Simulation summary

CuAu-ordered Ga$_{0.5}$Al$_{0.5}$N by DFT (PBE) => E − E(Pmn21) 8.42 meV/atom
ordered ZnS$_{0.5}$Se$_{0.5}$ (R3m) by Stillinger-Weber (force field) => E − E(Pmn21) 1.84 meV/atom
HInO$_2$ (Pnnm) by DFT (PBE) (remark: doubtful: it includes the strain energy of another functional's geometry) => E − E(Pmn21) 2.59 meV/atom
tetragonal silver gallium sulfide by WC (remark: doubtful: it includes the strain energy of another functional's geometry) => E − E(Pmn21) -94.98 meV/atom